DFT results

Crystal; Symmetry; Case; Theory; Remark; Result; observed
La6Sb3PSe2; No. 12; cell parameters taken from La6As3PSe2; DFT-r2SCAN; -; "average nearest-neighbor distance 3.020 angstrom; ⟨d_NN⟩ (Sb site, 6-fold coordination) 3.134 angstrom"; -
YSc2Al2N5; No. 12; under biaxial strain of +1% in the (001) plane, other dimensions fixed; DFT-PBEsol; -; "reciprocal of the direction-averaged inverse hole effective mass 0.462 m0; total energy per atom referenced to zero strain 3.219 meV/atom; half-trace of the in-plane stress tensor (compression negative) 4.940 GPa"; -
Fe4Pt4Ni; No. 139; at p = 4 GPa; HSE12; -; "electronic density of states near the Fermi level (within about 0.2 eV) 0.304 states/eV per atom; spin polarisation in the vicinity of the Fermi level -41.53 %; largest on-site spin moment 3.486 μB"; -
YZrN2; No. 123; -; r²SCAN+rVV10; -; "electronic density of states near the Fermi level (within about 0.2 eV) 0.222 states/eV per atom; average electron speed at the Fermi level 9.042 10⁵ m/s"; -
FeCo7; No. 47; -; MEAM (force field); -; Debye temperature from elastic constants 459.1 K; -
AsF3; No. 225; -; DFT-HSE06; -; calculated electronic band gap 3.88 eV; -
WBi2; No. 140; -; DFT-PBEsol; -; volume per atom 23.4 Å³ per atom; -
CsIF6; No. 166; -; HSEsol; -; calculated electronic band gap 5.16 eV; -
NiAs-type PtSb; No. 194; -; HISS+SOC; -; calculated electronic band gap 0.00 eV; band gap 0 eV (B8_1, a metal, no gap)
PtCo3B2; No. 42; -; DFT-r2SCAN; -; volume per atom 9.7 Å³ per atom; -
Sr3Ga3Ge2TaO14; No. 150; under biaxial strain of +1% in the (0001) plane; DD-r²SCANH; -; calculated minimum direct band gap 6.993 eV; -
CsHgTlCl6; No. 149; -; PET-MAD-S 1.6 (machine-learned potential); -; lowest zone-center optical phonon frequency (negative if imaginary) 30.91 cm-1; -
CdHg4S3Te2; No. 44; -; PET-OMAD-S (machine-learned potential); without LO-TO splitting; highest optical phonon frequency at Γ 240 cm-1; -
CaSnO3; No. 127; cell parameters taken from CaZrO3; TASK; -; "strong-absorption onset (α = 10 μm⁻¹) 4.791 eV; power reflection coefficient at 589 nm 8.815 %; index of refraction n for 589 nm light 1.845; extinction coefficient k at 589 nm 0.000; index of refraction n for 193 nm light 2.065; extinction coefficient k at 193 nm 0.326"; -
CaB4O7; No. 63; under biaxial strain of +2.4% in the (001) plane; DFT-r2SCAN; -; electron effective mass 0.78 m0; -
Cr2Ga2SeS5; Cm; no spin; DFT (LDA); -; volume per atom 16.8 Å³ per atom; -
Mg2PN3; Cmc21; -2.4% biaxial strain in the (100) plane; DFT-HSE06; -; "d_max from N to its first coordination shell 1.665 angstrom; strain component in the direction normal to (100) 1.786 %"; -
Cs2NaP; P63/mmc; -; SevenNet-0 (machine-learned potential); -; compression modulus 17 GPa; -
Mn2IrCo2PdGa2; P-4m2; -; DFT-r2SCAN; -; magnetization M 1.19 μB/atom; -
IrPd4Zn5; No. 123; -; DFT-r2SCAN; -; volume per atom 13.9 Å³ per atom; -
Hf3Pt2NiAl3; No. 189; uniaxial strain ε = +0.8% along [0001]; PBEsol+DMFT; -; "long-time d-shell moment in the paramagnet (maximum over sites) 0.023 μB; largest instantaneous d-shell magnetic moment 0.991 μB; quasiparticle mass enhancement 1.020"; -
Sr3NiO4; No. 221; cell parameters taken from Sr3PbO4; AM05+U; -; "reciprocal of the direction-averaged inverse hole effective mass 0.833 m0; largest on-site spin moment 1.733 μB"; -
SrSi4O9; P-6c2; -; DFT-PBEsol; -; volume per atom 12.0 Å³ per atom; -
Sc3FeN; No. 221; -; DFT-PBEsol; -; volume per atom 16.1 Å³ per atom; -